First-principles data

BC₂V₆ (R3̄, rhombohedral)
functional: RPA@r²SCAN
excess enthalpy over a mechanical mixture of P3̄m1 CV₂ and P3̄m1 BV₂: -4.549 meV atom⁻¹